Calculated properties

half-Heusler HfIrBi | r2SCAN | density 14.60 g/cm³ | mean distance to the nearest neighbour 2.777 Å | lattice constant a 6.413 Å | mean distance from the Ir site to its 8 nearest neighbours 2.777 Å
antiperovskite Sc$_3$InN, uniaxial strain ∥ [110]: -1.2% | OFR2 | density of states within about 0.2 eV of the Fermi level 0.472 states/eV per atom | energy relative to the unstrained cell 1.786 meV/atom | uniaxial stress, positive in tension -2.623 GPa
Ca2BiSb2 [Immm], +1.2% biaxial strain in the (100) plane | HSE06 | volume 30.8 Å³ per atom
tetragonal Pb$_3$In$_2$O$_5$Se [#123] | r2SCAN | volume 17.3 Å³ per atom